Calculated properties

Crystal, Space group, Case, Theory, Result
ScBN2, R3m, -, rSCAN, atomic volume 9.9 Å³ per atom
tetragonal Fe2Co2N, P4/mmm, (001) plane strained biaxially by -0.8%, r²SCAN, net magnetization 1.75 μ_B/atom
orthorhombic TlGaZr2O6, Amm2, -, HSE06@PBE, calculated VBM–CBM gap 2.75 eV
orthorhombic SiPBr, Ima2, -, HSE06@PBE, calculated VBM–CBM gap 1.63 eV
ZrNbN2, Imma, +1% uniaxial strain along [100], r²SCAN, atomic volume 11.4 Å³ per atom
tetragonal Cu2PbPAs, P4mm, at 8 GPa, PBE, atomic volume 19.1 Å³ per atom
AuMg4As3, P-6m2, -, r²SCAN, density of states N(E) averaged over approximately E_F ± 0.2 eV 0.279 states/eV per atom
tetragonal Ge5SiN8, I-4, (001) plane strained biaxially by +1.5%, LAK, calculated direct band gap 2.746 eV